DFT results

free-standing 2H-MoSe<sub>2</sub> monolayer with Pd at the Mo site by rev-vdW-DF2 (remark: a lower bound, as the guest's own compounds aren't counted; not checked against measurements) => E<sub>f</sub> (q = 0, Mo-rich, μ_Pd = μ(fcc Pd)) 3.94 eV, E<sub>f</sub> (q = 0, Se-rich, μ_Pd = μ(fcc Pd)) 2.09 eV